{"compound": "Ac2CoMnO6", "space_group": "C2/m", "system": "double counting: following, kelvin: 600", "method": "PBEsol+DMFT at 600 K", "magnetic-ion PDOS normalized to the total DOS at the poorer DMFT gap edge (0 when the gap is absent or determined by a wide band) [%]": 6}
{"compound": "Cs5GdO3Te", "space_group": "Cm", "method": "DFT (PBE)", "magnetization M [Bohr magnetons per atom]": 0.70}
{"compound": "Mn3CP", "space_group": "I4/mcm", "method": "DFT (r2SCAN)", "formation enthalpy [eV atom⁻¹]": -0.27}
{"compound": "CaFe2AsP", "space_group": "P4/mmm", "method": "DFT (PBEsol)", "formation enthalpy [eV atom⁻¹]": -0.77}
{"compound": "CsHSeO4", "space_group": "P21/c", "method": "r2SCAN+rVV10", "magnetization M [Bohr magnetons per atom]": 0.00}
{"compound": "MgNiSi2", "space_group": "Cmcm", "method": "DFT (r2SCAN)", "formation enthalpy [eV atom⁻¹]": -0.27}
{"compound": "RbAlSiS4", "space_group": "I-4", "method": "r2SCAN+rVV10", "ρ [g/cm³]": 2.45, "E_compound − E_competing phases [meV/atom]": -26, "E_coh per atom [eV atom⁻¹]": 4.34}
{"compound": "CaPtPb", "space_group": "Pnma", "method": "DFT (r2SCAN)", "modulus of rigidity [GPa]": 20, "elastic modulus [GPa]": 56}
{"compound": "Li7Co2O7", "space_group": "P-31m", "method": "DFT (r2SCAN)", "remark": "the magnetic order is undecided", "magnetization M [Bohr magnetons per atom]": 0.06}
{"compound": "Ruddlesden-Popper Sr3Cr2O7", "space_group": "I4/mmm", "method": "r2SCAN+U", "formation enthalpy [eV atom⁻¹]": -2.73}
{"compound": "YRhPb", "space_group": "P-62m", "method": "DFT (r2SCAN)", "magnetization M [Bohr magnetons per atom]": 0.00}
{"compound": "Rb3B2Cl9", "space_group": "P-1", "method": "r2SCAN+rVV10", "ρ [g/cm³]": 2.50, "E_compound − E_competing phases [meV/atom]": 108, "E_coh per atom [eV atom⁻¹]": 3.53}
{"compound": "TlNO3", "space_group": "Pnma", "method": "r2SCAN, of the electrons alone", "refractive index (RI)": 1.848, "linear birefringence": 0.147, "measured": "TlNO3 (orthorhombic, Pnma): refractive index 1.817 (at 589 nm)"}
{"compound": "NaMn4O8", "space_group": "C2/m", "method": "r2SCAN+U", "remark": "the magnetic order is undecided", "largest local moment [μB]": 3.29, "saturation magnetisation μ_0M_s [T]": 0.36, "energy of the lowest non-ferromagnetic order relative to the ferromagnetic state [meV per magnetic atom]": -6}
{"compound": "ordered MoTe1.4Se0.6", "space_group": "Cm", "method": "r2SCAN+rVV10", "mean atomic volume [Å^3/atom]": 24.4}
{"compound": "RaSrAt4", "space_group": "Pm", "method": "r2SCAN+rVV10", "mean atomic volume [Å^3/atom]": 49.7}
{"compound": "Mn2TiTaO6", "space_group": "R3", "method": "DFT (r2SCAN)", "ρ [g/cm³]": 6.44, "E_coh per atom [eV atom⁻¹]": 6.26}
{"compound": "NaNiOsO4", "space_group": "P2/c", "method": "r2SCAN+U", "ρ [g/cm³]": 6.49}
{"compound": "Co2MnSe4", "space_group": "Fd-3m", "method": "r2SCAN+rVV10", "mean atomic volume [Å^3/atom]": 18.6}
{"compound": "Li2CrHO2", "space_group": "P-3m1", "method": "DFT (r2SCAN)", "magnetization M [Bohr magnetons per atom]": 0.00}
{"compound": "Mg2SiN3", "space_group": "Cmc21", "method": "DFT (r2SCAN)", "modulus of rigidity [GPa]": 61, "elastic modulus [GPa]": 159}
{"compound": "Tl2Ba2O5", "space_group": "Cc", "method": "DFT (r2SCAN)", "computed band gap [eV]": 0.68}
{"compound": "Ti2CO", "space_group": "Fd-3m", "method": "DFT (r2SCAN)", "magnetization M [Bohr magnetons per atom]": 0.00}
{"compound": "GdPaPt2", "space_group": "Amm2", "method": "DFT (r2SCAN)", "remark": "the magnetic order is undecided", "magnetization M [Bohr magnetons per atom]": 0.00}